GaAl7N8 (space group Cm), Cd on Al's site, an ordered alloy, on the 2a site with 4 N neighbours at a mean 1.90 Å; r2SCAN; Q_Bader(Cd), q = -1 0.96 e
CdF2(111), top Cd atom (originally bonded to 7 F), 1.50 nm² cell; r²SCAN+rVV10; Cd Bader charge 1.53 e; minimum bond length of the Cd atom to the surface 2.32 Å